{"formula": "2H-LiNbSe2", "sg": "P63/mmc", "xc": "DFT (r2SCAN)", "crystallographic density Dx [g/cc]": 5.84, "cohesion energy [eV atom⁻¹]": 4.47}